First-principles data

Within r²SCAN, cubic Zr9Ir7In14 [Fm-3m, cubic] is found to have a magnetisation of 0.006 T and a spin polarisation at Fermi level of 10 %. MnZrF6 [C2/m] was studied in r²SCAN+U+rVV10, where its magnetisation equals 0.53 T.